First-principles data

Crystal	System	Theory	Remark	Result
intermediate of the gas-phase ligand exchange Hf(N(CH3)2)3Cp + BH3 → HfH(N(CH3)2)2Cp + BH2N(CH3)2	singlet, with both the old and the new bonds	PW6B95-D3(BJ)//ωB97X-D3(BJ)	not checked against measurements	enthalpy relative to the separated reactants at 298 K -201.2 kJ mol⁻¹
the reaction Ir(MeCp)(cod)* → Ir(cyclo[C(CH2)CHCHCHCH])(cod)* + H* on Ir(211) precovered with 7.7 O per nm²	1.82 nm² cell, cod: 1,5-cyclooctadiene	harmonic transition-state theory on RPBE//rev-vdW-DF2	an adsorbed state may be short-lived; may be too fast, as any rise to the separated fragments isn't counted	log₁₀ of the forward rate constant k_f (s⁻¹) at 200 °C -20.3; log₁₀ of the forward rate constant k_f (s⁻¹) at 300 °C -14.9; log₁₀ of the forward rate constant k_f (s⁻¹) at 400 °C -11.1
amorphous In-Ga-Zn-O (In:Ga:Zn = 1:4:1)	O atom (bonded to 1 In, 1 Ga and 1 Zn; 2.68 Å from the defect) at interstitial H (charge -1; as a hydroxyl; nearest metals Ga at 2.4 Å, Ga at 2.7 Å, In at 2.8 Å, In at 3.0 Å and Ga at 3.1 Å)	r²SCAN	such values missed their lab check; a learned potential made the glass; metals trap two of the electrons, and in HSE06 such forms are almost never as stable as charge +1; the sign means little, as η is near 1	C_Q (e²qQ/h) of ¹⁷O -4.59 MHz; quadrupolar asymmetry 0.91
amorphous Ta3N5	one H2 molecule	r²SCAN+rVV10	not checked against measurements; a learned potential made the glass; for the intact gas, which may also react with the glass	solution energy E_sol at the lowest-energy site (gas-phase reference, negative = bound, median over 5 simulation cells) 0.19 eV; ΔE_sol with ZPE (most stable site, relative to the free gas, < 0 if bound, median of 5 cells) 0.34 eV